Computed values

- Pt2 Rh1 Ru1 in P4/mmm: DFT (r2SCAN) density 17.04 g cm⁻³, ⟨dNN⟩ 2.733 Å, lattice parameter along the a axis 3.865 Å, unit-cell edge length c 3.874 Å, mean distance d_avg of the 8 nearest atoms from the Pt site 2.735 Å
- Sc2Zr2FeRuCo2 in I4mm: hybrid DFT (HSE06) K0 150 GPa
- Ni2 Pt1 in Cmcm: EAM (force field) (remark: without LO-TO splitting) highest-frequency Γ mode without LO–TO splitting 271 cm^-1
- Ta2SiGe in Amm2: PBEsol+SOC calculated energy gap 0.00 eV
- Cd1 Mg1 S1 Se1 in R3m, +0.75% biaxial strain in the (0001) plane: MS-PBEl mean atomic volume 26.5 A^3/atom
- Ti2 V1 W1 in Fm-3m: PET-OMat-S (machine-learned potential) (remark: without LO-TO splitting) highest-frequency Γ mode without LO–TO splitting 221 cm^-1
- zirconium monosilicide in Cmcm: MACE-MPA-0 (machine-learned potential) (remark: doubtful: it relaxed to a cell whose proportions differ from the given one's by over 8%) formation enthalpy -0.51 eV per atom; vs experiment: ZrSi (phase not stated): formation enthalpy -155 kJ/mol (298 K)
- Al2 As5 Ga1 In2 in I-4m2, on the lattice of In2GaAl2P5: DFT (r2SCAN) ⟨dNN⟩ 2.412 Å, mean distance d_avg of the 4 nearest atoms from the As site 2.443 Å
- NiAlGe in F-43m: rev-vdW-DF2 mean atomic volume 15.1 A^3/atom
- zinc metagermanate ilmenite: DFT (LDA) mean atomic volume 9.6 A^3/atom
- RbIrSe2 in R-3m: BLYP formation enthalpy -0.62 eV per atom
- Ca2 Cu4 O3 Se1 in Cm: SevenNet-l3i5+D3(BJ) (machine-learned potential) formation enthalpy -1.13 eV per atom